crystal	space group	method	remark	bulk over shear modulus	longitudinal sound speed [km/s]	transverse sound speed [km/s]	mean sound speed [km/s]	Debye temperature [K]	minimum lattice thermal conductivity [W/(m K)]
Ba2MgScSe5	Cmc2_1	r2SCAN+rVV10	metallic, and in good metals electrons carry most of the heat	2.67	3.53	1.76	1.98	194	0.43
Zr2IrAl8	P4/mmm	DFT-r2SCAN	metallic, and in good metals electrons carry most of the heat	1.57	6.50	3.82	4.23	489	1.2
CoPdSn4	P4/mmm	DFT-r2SCAN	metallic, and in good metals electrons carry most of the heat	2.42	4.02	2.07	2.32	251	0.60
TiAlB4	Immm	DFT-r2SCAN	metallic, and in good metals electrons carry most of the heat	1.17	11.2	7.07	7.78	1135	3.4
chalcopyrite ZnGeSb2	I-42d	r2SCAN+rVV10	-	1.72	4.17	2.39	2.65	260	0.54
Ca4Mg3	R-3	DFT-r2SCAN	metallic, and in good metals electrons carry most of the heat	2.16	4.84	2.59	2.89	269	0.54
EuHgGeSe4	Ama2	r2SCAN+rVV10	-	1.91	3.15	1.75	1.95	194	0.41
TaSnSb	Fddd	DFT-r2SCAN	metallic, and in good metals electrons carry most of the heat	1.50	4.61	2.74	3.03	322	0.71
Sn3As2Te2S4	R-3m	r2SCAN+rVV10	-	1.66	3.82	2.21	2.45	250	0.54
ScMgPt4Si2	Amm2	DFT-r2SCAN	metallic, and in good metals electrons carry most of the heat	2.68	4.66	2.33	2.61	310	0.83
Hf3Rh2C2	I4/mmm	DFT-r2SCAN	metallic, and in good metals electrons carry most of the heat	1.85	5.44	3.05	3.39	417	1.1
NbO2F	Cc	DFT-r2SCAN	-	0.53	4.46	3.26	3.52	426	1.0
NbAl10	Fd-3m	DFT-r2SCAN	metallic, and in good metals electrons carry most of the heat	2.16	6.99	3.74	4.18	477	1.2
C3H9Cl3GaOP	Cc	r2SCAN+rVV10	-	2.13	2.98	1.60	1.79	224	0.61
Ti2Fe4Al3	P-3m1	DFT-r2SCAN	metallic, and in good metals electrons carry most of the heat	1.51	7.13	4.23	4.69	600	1.6
AlPSe	P2_1/m	r2SCAN+rVV10	-	1.77	3.56	2.02	2.25	229	0.49